First-principles data

When Nb3Mo5 (space group Im-3m, cubic) is calculated with r2SCAN, the temperature coefficient of resistivity at 300 K is 0.38 % per K, the electrical resistivity at 77 K is 0.50 micro-ohm cm, the 300 K resistivity of a 8 nm line along the most conductive of the three axes is 15 micro-ohm cm, the current-weighted average electron MFP ⟨ℓ⟩ at 300 K is 18 nm, the Drude momentum relaxation time at 300 K is 18 fs and the electronic thermal conductivity from the Wiedemann–Franz law at 300 K is 160 W/m-K.

We ran r2SCAN on SrAgF4 (space group I4/mcm, tetragonal) (at 300 K) and found that its median mean free path of heat-carrying phonons is 42 nm, its median group velocity of heat-carrying phonons is 2.3 km/s and its median relaxation time of heat-carrying phonons is 17 ps.

When Tl2SiS3 (space group P-1, triclinic) (at 300 K) is calculated with r²SCAN+rVV10, the median mean free path of heat-carrying phonons is 9.0 nm, the median group velocity of heat-carrying phonons is 1.2 km/s and the median relaxation time of heat-carrying phonons is 7.3 ps.

When InGaN2 (space group Pmc21, orthorhombic) is calculated with r2SCAN, the one-dimensional rms displacement of In atoms at 0 K is 0.033 Å, the one-dimensional rms displacement of Ga atoms at 0 K is 0.036 Å and the one-dimensional rms displacement of N atoms at 0 K is 0.051 Å.

When tin hexathiohypodiphosphate (space group P21/c, monoclinic) (at 300 K) is calculated with r2SCAN, the median mean free path of heat-carrying phonons is 6.8 nm, the median group velocity of heat-carrying phonons is 1.6 km/s and the median relaxation time of heat-carrying phonons is 3.4 ps.

We ran r²SCAN+rVV10 on Ba2Ca2BiAsO (space group I4mm, tetragonal) (at 300 K) and found that its third-order anharmonic force in classically sampled thermal configurations as a percent of the harmonic force is 16, its 100 × τ_4ph⁻¹/τ_total⁻¹ for heat-carrying modes is 9 and its coherence contribution to lattice thermal conductivity in percent is 4.

When CdC4N2H4Cl2 (space group C2/m, monoclinic) is calculated with r²SCAN+rVV10, the average on-site force constant of Cd is 105 N/m, the average on-site force constant of C is 821 N/m, the average on-site force constant of N is 632 N/m, the average on-site force constant of H is 232 N/m and the average on-site force constant of Cl is 57 N/m.

We ran r²SCAN+rVV10 on CsNdS2 (space group P63/mmc, hexagonal) (at 600 K) and found that its phonon thermal conductivity along the a axis is 1.9 W/m-K, its b-direction phonon thermal conductivity kph is 1.9 W/m-K and its lattice thermal conductivity along the c axis is 1.1 W/m-K.

We ran r2SCAN on RbGaCr2O8 (space group C2/m, monoclinic) (at 300 K) and found that its frequency at 50% cumulative lattice thermal conductivity is 75 cm^-1 and its frequency at 90% cumulative lattice thermal conductivity is 339 cm^-1.

We ran r²SCAN+rVV10 on Ba2HBr2F (space group P-4m2) and found that its √⟨u_c²⟩ of Ba at 298 K is 0.111 Å, its root-mean-square displacement of barium perpendicular to the c axis at 298 K is 0.096 Å, its √⟨u_c²⟩ of H at 298 K is 0.167 Å, its root-mean-square displacement of hydrogen perpendicular to the c axis at 298 K is 0.163 Å, its √⟨u_c²⟩ of Br at 298 K is 0.123 Å and its root-mean-square displacement of bromine perpendicular to the c axis at 298 K is 0.118 Å.

We ran r²SCAN+U on iron(III) arsenate (space group P-1, triclinic) and found that its highest lattice vibrational frequency is 965 cm^-1, its highest long-wavelength LO phonon frequency ωLO is 965 cm^-1, its DOS-weighted average phonon frequency ωav is 410 cm^-1, its Debye temperature from the mean phonon frequency is 786 K, its widest phononic band gap is 124 cm^-1 and its zero-point energy is 76.2 meV atom⁻¹.

When BaYAuTe2Se (space group Cmcm, orthorhombic) is calculated with r²SCAN+SOC (remark: The undoped crystal's own electrons and holes change the coefficient by 10 μV/K or more up to 10¹⁸ per cm³ at 900 K, and the second set's often at heavier doping and lower temperature too. Those values hang on the gap, and on giving electrons and holes the same relaxation time. r2SCAN usually makes a gap too narrow. HSE06 gives these bands a gap of 1.18 eV), the Seebeck coefficient at zero doping and T = 600 K is 147 uV/K and the Seebeck coefficient at zero doping and T = 900 K is 59 uV/K.